DFT results

| crystal | symmetry | functional | electron band mass [m_e] | experiment |
|---|---|---|---|---|
| 4H-ZnSe | P63mc | GGA-PBE | 0.09 | ZnSe (cubic, F-43m): electron mass 0.17 m_e |